Simulation summary

Formula & Space group & System & Theory & Remark & Result \\
\hline
In2Al5P3As4 & R3m & at 3 GPa & PBEsol & - & volume per atom 22.4 A^3/atom \\
orthorhombic Sc₄BiSe₃ & Pmmm & +2.4% [010] uniaxial strain & r²SCAN & - & volume per atom 22.5 A^3/atom \\
monoclinic La₄InSbSe₂ & P2/m & - & r²SCAN & - & volume per atom 32.1 A^3/atom \\
tetragonal TiFePd₂ & I4/mmm & - & PBEsol & - & frequency of the lowest Γ-point optical mode (negative values denote imaginary frequencies) 129.8 cm⁻¹ \\
Co5PtCu & I4mm & - & HSE06 & - & density of states within about 0.2 eV of the Fermi energy 0.358 states/eV per atom; spin polarisation near the Fermi level -43.16 %; largest local spin magnetic moment μ_spin 2.236 Bohr magnetons \\
tetragonal CuGa₂PSe₂ & I4̄m2 & - & PBEsol & - & elastic stiffness c33 107.5 GPa; elastic stiffness c44 47.12 GPa; isotropic Poisson ratio (VRH) 0.294; vL (polycrystal) 4.890 km s⁻¹; S-wave velocity of the polycrystalline material 2.642 km s⁻¹; elastic Debye temperature θD 318.1 K \\
LaAg3O4 & Pm-3n & - & r²SCAN & - & density of states within about 0.4 eV of the Fermi energy 0.337 states/eV per atom \\
BeHgGe2P4 & C2 & - & HSE06 & - & calculated band-gap energy 1.64 eV \\
C15H7Cl2N4O2 & P21/c & at 2 GPa & LDA & - & me* 0.76 m₀ \\
beta-TaNO & P21/c & - & HSE06 & doubtful & mh* (harmonic average over directions) 1.190 m₀ \\
PbAs & C2/m & - & rev-vdW-DF2 & - & density of states within about 0.4 eV of the Fermi energy 0.266 states/eV per atom \\
Ge8H26Al2N4 & P-1 & - & DD-PBE0 & - & calculated lowest direct band-gap energy E_dir 6.162 eV \\
orthorhombic Ni₃Fe₃Cu₂ & Cmmm & - & HSE12s & doubtful: the cell isn't fully relaxed & calculated band-gap energy 0.00 eV \\
C9H8BrNTe & P-1 & - & rVV10 & - & calculated density 2.310 g/cm^3; average nearest-neighbor distance 1.239 Å; cell length a 8.047 Å; unit-cell parameter b 8.160 Å; cell parameter along the c axis 8.582 Å; mean first-shell distance at the Te site 2.047 Å \\
trigonal SrMgAg₂In₂ & P3̄m1 & biaxial ε∥ = +1%, (0001) plane & PET-OMat-S (machine-learned potential) & - & volume per atom 25.8 A^3/atom \\
cubic SrCa₃Po₄ & Pm3̄m & - & r²SCAN & - & mh* (harmonic average over directions) 0.270 m₀; polycrystalline shear modulus in the Voigt-Reuss-Hill approximation 21.92 GPa; E_VRH 54.20 GPa; elastic stiffness c11 78.28 GPa; elastic stiffness c12 12.22 GPa \\
tetragonal MnIn & P4/mmm & - & PBEsol & - & volume per atom 16.3 A^3/atom \\
rhombohedral PdNi₃GeSi₃ & R3 & -2% [112̄0] uniaxial strain & PBEsol & - & volume per atom 12.2 A^3/atom \\
trigonal BaMgAg₂As₂O₈ & P3̄ & - & SevenNet-0 (machine-learned potential) & - & formation energy per atom -1.59 eV/atom \\
tetragonal CaPtGa₆ & P4/mmm & biaxial ε∥ = +1%, (001) plane & PBEsol & - & volume per atom 19.0 A^3/atom \\
tetragonal CsIF & I4/mmm & - & PBEsol & - & bulk modulus B0 18 GPa \\
orthorhombic Ba₃Ti₂O₇ & Imm2 & - & MACE-MPA-0 (machine-learned potential) & - & frequency of the lowest Γ-point optical mode (negative values denote imaginary frequencies) -149.1 cm⁻¹ \\
monoclinic Ru₂Pt₂PdMn₂Ni & C2/m & - & r2SCAN+rVV10 & doubtful & formation energy per atom -0.14 eV/atom \\
orthorhombic NiVO₄ & Imma & biaxial ε∥ = +1.2%, (001) plane & CHGNet 0.3.0 (machine-learned potential) & - & strain energy per atom 1.965 meV/atom; average in-plane stress (tensile positive) 2.315 GPa \\